| formula | theory | remark | result |
|---|---|---|---|
| P63/mmc NbSe2(0001) on R-3c TeO3(11-20) | r2SCAN+rVV10 | this method failed a lab check: work of separation | work of separation 0.646 J/m² |
| orthorhombic PtSi(011) deposited on bcc W(110) | r2SCAN+rVV10 | - | work of separation 3.74 J/m²; shortest distance across 2.41 Å; contact potential -0.00237 eV |
| cubic CoAl$_{2}$O$_{4}$(110)/cubic ZnAl$_{2}$O$_{4}$(110) | r2SCAN+rVV10 with HSE06 band edges | - | valence offset (film less substrate) 1.31 eV; conduction offset (film less substrate) 0.357 eV |
| antiperovskite Ti$_{3}$InN(110) deposited on hexagonal MoS$_{2}$(0001) | r2SCAN+rVV10 with HSE06 band edges | this method failed a lab check: a barrier's change between two metals on one substrate | electron barrier 0.706 eV; hole barrier 0.740 eV |